## InGaZnO4 (P2/m), interstitial Ga, with its cations ordered, net spin 1 μB at charge +2 and 0 μB at charge +1, in a metastable form at charge +2
r2SCAN + one-dimensional multiphonon theory with HSE06 coupling results
remark: one charge is never the lowest (negative U); the same atoms are lower as another defect; other routes probably dominate; such values missed their lab check badly, and real capture can be far faster
σ_p(T = 300 K) for direct multiphonon capture of a hole at a defect of charge +1: 4.4e-23 cm²

## hydroxylated α-Al2O3(0001), with 15.3 bridging OH per nm², B atom (bonded to 3 C, and to O of the surface) of intact adsorbed BMe3, coverage 0.73 per nm²
PBEsol ΔSCF on r2SCAN+rVV10 geometries results
remark: not checked against measurements
core-level B 1s binding-energy shift (relative to B bonded to 3 C in gaseous BMe3): -2.45 eV